DD-RSH-CAM predicts that W on Zn's site in zinc-blende ZnSe (F-43m) has a zero-phonon energy for electron capture at a centre of charge +2 of 1.65 eV, a structural relaxation energy after a defect of charge +2 captures an electron of 0.40 eV, a mean phonon energy Eph for capture of an electron by the +2 charge state of 22 meV, a lower bound on the electron–phonon coupling strength (Huang–Rhys S) for electron capture at defect charge +2 of 18.2, a classical activation energy for non-radiative electron capture by a centre of charge +2 of 0.96 eV and a PL peak position for radiative electron capture by the +2 charge state of 1.24 eV.